Calculated properties

Li3YAs2 [P-3m1] by MS2 → E_f -1.1 eV/atom
MgIn2HfO6 [R3] by PBEsol → E_f -2.4 eV/atom
BiInSb2S6 [Imm2] by PBEsol → E_f -0.1 eV/atom
Cd4PbS4Se [R3m] by optB86b-vdW (remark: doubtful: it includes the strain energy of another functional's geometry) → E_f -0.6 eV/atom
LaYCu2O4 [P-3m1], 1 + 1 superlattice by HSE06 → E_f -2.5 eV/atom
SrCaRh2Zn [Imm2] by PET-OMat-S (machine-learned potential) → E_f -0.4 eV/atom
CuSbTe [C2/c] by PBEsol+D3(BJ) (remark: doubtful: it includes the strain energy of another functional's geometry) → E_f 0.1 eV/atom
ScAuSn [P63mc] by WC (remark: doubtful: it includes the strain energy of another functional's geometry) → E_f -0.8 eV/atom
WV2C3 [Amm2] by HSE06 (remark: doubtful: it includes the strain energy of another functional's geometry) → E_f -0.2 eV/atom
RbY2CsS4 [P-6m2] by PBEsol+SOC → E_f -1.9 eV/atom
Ca2CuAuN [P4/mmm] by LDA → E_f -0.7 eV/atom
Ti2InSb3 [P-4m2] by LAK → E_f -0.2 eV/atom
La2AgCu [P4/mmm] by r²SCAN+SOC → E_f -0.2 eV/atom
In3AlAs3Sb [Pm] by WC (remark: doubtful: it includes the strain energy of another functional's geometry) → E_f -0.2 eV/atom
CaSn2N2 [R-3m] by LDA → E_f -0.7 eV/atom
Cd2Si2P3As [C2] by LDA → E_f -0.2 eV/atom